DFT results

compound; space group; case; theory; remark; result
SnSc4AsTe2; #10; same cell size and shape as Sc4GeAsTe2; hybrid DFT (HSE06); -; "density of states within about 0.2 eV of the Fermi level 0.284 states/eV per atom; shear modulus (Hill average) 50.11 GPa; Young's modulus (Hill average) 126.2 GPa; Poisson's ratio (Hill average) 0.259; longitudinal speed of sound in a polycrystal 5.205 km/s; transverse speed of sound in a polycrystal 2.968 km/s"
SnZn6S7; R3m; -; PET-OMat-S (machine-learned potential); without LO-TO splitting; highest zone-center phonon frequency 328 cm-1
InZr3N; #221; [001] axis strained uniaxially by -1%; PET-OMat-S (machine-learned potential); -; volume 18.4 Å³/atom
Lu2AsTe; #164; -; PET-OMAD-S (machine-learned potential); -; formation energy -1.21 eV/atom